DFT results

Within DFT (PBEsol), a film with its surfaces parallel to the (100) planes of Ag2BaGe2 (about 9 Å thick) is found to have a work function of 3.74 eV. Within HSE06+D3, V2Se5 (space group Pmmn) is found to have a volume of 29.4 Å³ per atom. A neutral S vacancy (site 5 of 5) in HfTi4S10 (space group P-3m1) (45-atom cell, from the pure elements) was studied in rVV10, where its defect formation energy equals 3.73 eV. Within LDA+SOC, C2FeU (space group P4/nmm) is found to have a density of states within about 0.4 eV of the Fermi level of 1.244 states/eV per atom. A neutral Va_Lu center in CaLu2O4 (space group Fd-3m) (28-atom cell) was studied in B3PW91, where its computed widest gap near the Fermi level equals 3.851 eV, its computed gap between filled and empty levels equals 0.000 eV, its net spin moment of the cell equals 3 μB and its largest spin moment on one atom equals 0.449 μB. a Hf2N3Y(11-20) slab (space group P-3m1) (4.9 Å film) was studied in DFT (r2SCAN), where its mean distance to the nearest neighbour equals 2.208 Å, its distance between the film's outermost nuclei equals 3.719 Å and its shortest distance between two atoms equals 2.123 Å. AlHfPt (space group P-62m) was studied in DFT (PBEsol) (remark: doubtful: the cells may differ in a second way, such as a distortion that only some of them made, so their differences needn't come from the stated change), where its reflectance at 589 nm equals 58.57 %, its refractive index at 589 nm equals 3.865, its extinction coefficient at 589 nm equals 3.694, its refractive index at 193 nm equals 1.728 and its extinction coefficient at 193 nm equals 2.267. a Ca2MgRh3(10-10) slab (space group P63/mmc) (9.5 Å film) was studied in r²SCAN+rVV10, where its density of states within about 0.2 eV of the Fermi level equals 0.671 states/eV per atom. A N_O center (site 5 of 8) in GaMg2O8Sc3 (space group Cm) (1 in 16) was studied in DFT (PBEsol), where its net spin moment of the cell equals 1 μB and its largest spin moment on one atom equals 0.620 μB. A Pt_V center in Ir3V (space group Pm-3m) (1 in 8) was studied in hybrid DFT (HSE06), where its density of states within about 0.4 eV of the Fermi level equals 0.444 states/eV per atom. a BCs3P2(110) slab (space group C2/c) (19.8 Å film) was studied in DFT (PBEsol), where its ionization potential equals 2.54 eV. A Ge_As center in ordered GaP0.75As0.25 (space group P2221) (1 in 4) was studied in BEEF-vdW (remark: doubtful), where its net spin moment of the cell equals 0.214 μB and its largest spin moment on one atom equals 0.051 μB. Y6CoNiTe2 (space group Pm) was studied in DFT (r2SCAN), where its energy of formation equals -0.73 eV per atom. O substituting for N (next to 2 In, 3 Sc and 1 Y) in Y3Sc2InN6 (space group Cm) (1 in 12) was studied in DFT-LDA (remark: doubtful: it includes the strain energy of another functional's geometry), where its substitution energy equals -2.70 eV. S substituting for O (next to 1 Se and 2 V) in H2VSeO5 (space group P-1) (1 in 20) was studied in r²SCAN+D3(BJ), where its net spin moment of the cell equals 4 μB and its largest spin moment on one atom equals 0.782 μB. Within PBEsol+D3, a Ge_In center (site 3 of 4) in ordered InTe0.25S0.75 (space group Pm) (6.25% Ge) is found to have a net spin moment of the cell of 0.978 μB and a largest spin moment on one atom of 0.247 μB.